First-principles data

[r²SCAN] Ta9Te8 (space group P1): mean Bader charge (Ta) = 0.72 e, mean Bader charge (Te) = -0.80 e
[r2SCAN+rVV10] HfNaRbS3 (space group C2/c): mean Bader charge (Rb) = 0.83 e, mean Bader charge (Na) = 0.86 e, mean Bader charge (Hf) = 2.18 e, mean Bader charge (S) = -1.29 e
[r²SCAN] LaPtSi2 (space group Cmcm): mean Bader charge (La) = 1.56 e, mean Bader charge (Pt) = -1.90 e, mean Bader charge (Si) = 0.17 e
[r²SCAN] LiO3SrTl (space group P2_1/m): mean Bader charge (Li) = 0.87 e, mean Bader charge (Tl) = 1.47 e, mean Bader charge (Sr) = 1.60 e, mean Bader charge (O) = -1.31 e
[r²SCAN] Hf4Pd15In (space group P4/mmm): mean Bader charge (Hf) = 1.84 e, mean Bader charge (Pd) = -0.55 e, mean Bader charge (In) = 0.81 e
[r²SCAN] Ir3Si7Y (space group R-3c): mean Bader charge (Y) = 1.84 e, mean Bader charge (Ir) = -1.86 e, mean Bader charge (Si) = 0.54 e
[r²SCAN] MgTi2Co2 (space group P4/mbm): mean Bader charge (Mg) = 1.48 e, mean Bader charge (Ti) = 1.18 e, mean Bader charge (Co) = -1.92 e
[r²SCAN] Sr2Ni4SnSb3 (space group P-4m2): mean Bader charge (Sr) = 1.38 e, mean Bader charge (Ni) = -0.38 e, mean Bader charge (Sn) = 0.03 e, mean Bader charge (Sb) = -0.42 e